Computed values

| Formula | Symmetry | Functional | Elastic shear modulus [GPa] | Young's modulus of elasticity [GPa] | experiment |
|---|---|---|---|---|---|
| Ta5W11 | Pm | r²SCAN+rVV10 | 127 | 333 | - |
| Ca4Zr3V8TcO32 | Fmm2 | r2SCAN meta-GGA | 51 | 136 | - |
| K2PtIn | R3m | r2SCAN meta-GGA | 3 | 8 | - |
| ScTeSe2 | Cmcm | r²SCAN+D4 | 24 | 63 | - |
| Y3N2 | P-3m1 | r²SCAN+D4 | 57 | 145 | - |
| SrZn2As2 | P-3m1 | r²SCAN+rVV10 | 39 | 97 | - |
| ScHf4TaGe4 | P4/m | r2SCAN meta-GGA | 90 | 222 | - |
| wurtsalt ZnZrN2 | - | r²SCAN+rVV10 | 89 | 231 | - |
| CaNiGe | Pnma | r2SCAN meta-GGA | 39 | 101 | - |
| OsBe4Cd3Sn8P16 | I-4 | r2SCAN meta-GGA | 31 | 81 | - |
| TlAg2AlTe4 | I-4 | r²SCAN+rVV10 | 14 | 38 | - |
| FeTiO3 (iron(II) titanate) | Cc | r²SCAN+U | 72 | 190 | - |
| Ba3MgTl | Pmc2_1 | r²SCAN+rVV10 | 6 | 17 | - |
| Ni2SiO4 | Fd-3m | r²SCAN+U | 110 | 283 | shear modulus 106 GPa (spinel, single crystal, 298 K) |
| Ag8Cd15Al8TaO32 | I-4 | r2SCAN meta-GGA | 19 | 54 | - |
| Sr4PbAs4 | P-43n | r²SCAN+rVV10 | 21 | 55 | - |
| Mg2CdO3 | Immm | r2SCAN meta-GGA | 88 | 221 | - |
| BiTa7O19 | P-6c2 | r2SCAN meta-GGA | 36 | 101 | - |
| MgV3O7 | Pnma | r²SCAN+U | 40 | 104 | - |
| CaAg5Al7 | Imm2 | r2SCAN meta-GGA | 53 | 132 | - |
| Dy3Cu6Sn5 | Immm | r²SCAN+rVV10 | 55 | 140 | - |
| SrCdAl3 | I4mm | r2SCAN meta-GGA | 41 | 99 | - |
| SrGaAsO | P63mc | r²SCAN+rVV10 | 40 | 100 | - |
| Cu3GaS4 | I-42m | r2SCAN meta-GGA | 25 | 69 | - |
| SrNd2BeO5 | Pna2_1 | r2SCAN meta-GGA | 78 | 200 | - |
| Sr4MoO6 | R-3c | r2SCAN meta-GGA | 48 | 125 | - |
| TiMnIr2 | P4/mmm | r2SCAN meta-GGA | 110 | 286 | - |
| Li2FePd3 | Cmmm | r2SCAN meta-GGA | 46 | 121 | - |
| Mg5CdS6 | P31m | r2SCAN meta-GGA | 20 | 55 | - |
| SmCu6In6 | Immm | r2SCAN meta-GGA | 55 | 139 | - |
| Ca7Pt24GeO48 | Cmmm | DFT (PBEsol) | 61 | 167 | - |
| CeMnSn | C2/m | r2SCAN meta-GGA | 46 | 113 | - |